Calculated properties

The complex formed by Nb replacing Hf and a Hf vacancy in m-HfO2 (q = -3) was studied in r²SCAN, where its Bader effective charge of an individual O atom at a distance of 1.3 Å from the defect center equals -1.10 e, its Bader effective charge of an individual O atom at a distance of 1.4 Å from the defect center equals -1.10 e, its mean Bader charge per atom for 2 O atoms lying 2.5 Å from the defect center equals -1.23 e, its Bader effective charge of an individual O atom at a distance of 2.7 Å from the defect center equals -1.36 e, its Bader effective charge of an individual O atom at a distance of 2.8 Å from the defect center equals -1.27 e and its Bader effective charge of an individual O atom at a distance of 3.2 Å from the defect center equals -1.30 e.